Calculations on V3WRe5Al (I4/mmm) with DFT (r2SCAN) yield a density of 15.18 g/cm3, an E_compound − E_competing phases of 8 meV atom⁻¹ and a Fermi-level density of states of 0.49 per eV per atom.

With a search for surface states (r2SCAN), we obtain for Lu4Sn3O12 (P-1) (remark: may differ on a face or cut of like energy) a computed energy range of the band gap covered by surface states of 0.38 eV, a computed band gap narrowing due to occupied surface states of 0.38 eV and a computed in-gap extent of unoccupied surface states below the bulk CBM of 0.00 eV.

Calculations on a (30-31)-oriented NbPd3 surface (P6_3/mmc) with DFT (r2SCAN) yield a surface energy per unit area of 1.99 J/m2.

With DFT (r2SCAN), we obtain for a (20-23)-oriented Hf3SnN2 surface (P6_3/mmc) a surface energy per unit area of 1.66 J/m2.

With DFT (r2SCAN), we obtain for a (100)-oriented Ba3Sc2Te2O12 surface (Pn-3m) an IP of 5.66 eV.

Calculations on Sn4B2O11 (Pnc2) with DFT (r2SCAN) yield a density of 5.71 g/cm3 and a cohesive energy per atom of 5.32 eV atom⁻¹.

Calculations on a (010)-oriented ordered CsGa0.5Al0.5Se2 surface (C2) with DFT (r2SCAN) yield a surface energy per unit area of 0.10 J/m2.

Calculations on Cd2Zn4(NH2)3F9 (Pmn21) with hybrid DFT (HSE06) yield a computed Eg^dir of 4.63 eV, a computed SOC-corrected band gap of 4.63 eV, a density of 3.84 g/cm3 and an E_compound − E_competing phases of 25 meV atom⁻¹.

With DFT (PBEsol), we obtain for a (01-1)-oriented Cu3Ta2O8 surface (P-1) a surface energy per unit area of 0.70 J/m2.

With DFT (r2SCAN), we obtain for ordered KIn0.5Ga0.5S2 (C2/c) a bulk elastic modulus of 30 GPa.

Calculations on the (110) surface of Ga2SiO5 (Pnnm) (on: cation) with DFT (r2SCAN) (remark: with the H2O split) yield an adsorption energy of H2O at a cation site of -1.30 eV and an adsorption energy difference (H2O minus NH3) at a metal or metalloid cation site of 0.26 eV.

With DFT (r2SCAN), we obtain for ordered Mg0.5Hg0.5O (R-3m) a volume of 13.3 A^3/atom.